Calculated properties

## monoclinic AlIn2N4Sc (Cm), uniaxial [100] strain of -2%
WC results
mean electron mass: 0.19 electron masses

## cubic AlLaO3 (Pm-3m), uniaxial [110] strain of +2%
DFT-PBE results
mean electron mass: 0.58 electron masses

## hexagonal B2NP (P-6m2)
GLLB-SC results
mean electron mass: 0.11 electron masses

## PtS4Sn, atomically thin sheet, +3% uniaxial strain along the shortest lattice vector, other dimensions fixed
GLLB-SC results
mean electron mass: 0.59 electron masses

## monoclinic Ge3N8Si3 (C2), (100)-plane biaxial strain: -3%
DFT-PBE results
mean electron mass: 0.45 electron masses

## rhombohedral Cd5S4Se (R3m)
PBE+D3 results
mean electron mass: 0.11 electron masses

## rhombohedral Al2LaLuO6 (R32), +2.4% biaxial (0001) strain at constant perpendicular cell length
rSCAN results
mean electron mass: 1.79 electron masses

## Cd7S5Se2 (I-4m2), +2.25% shear strain between [001] and [110]
DFT-PBEsol results
mean electron mass: 0.09 electron masses

## CaPbTe2 (P4/mmm), +0.8% biaxial strain in the (001) plane
optB88-vdW results
mean electron mass: 0.14 electron masses

## orthorhombic AuI2K5O2 (Pbam)
WC results
mean electron mass: 0.68 electron masses

## SrFBr (P4/nmm), on the lattice of SrFCl
WC results
mean electron mass: 0.46 electron masses

## trigonal Bi3GeSbTe7 (P3m1), (0001)-plane biaxial strain: +2.4%
DFT (LDA) results
remark: doubtful: the gap is so narrow that the bands may be inverted
mean electron mass: 0.12 electron masses

## cubic Cl3CsTl (Fm-3m), uniaxial [110] strain of -1%
rSCAN results
remark: doubtful
mean electron mass: 0.30 electron masses

## cubic HgO4S (F-43m)
DFT-PBEsol results
mean electron mass: 0.44 electron masses

## orthorhombic Ca2F2O (Cmmm)
PBE+D3 results
mean electron mass: 0.60 electron masses

## Cd6ZnS7 (Cm)
DFT-PBEsol results
mean electron mass: 0.12 electron masses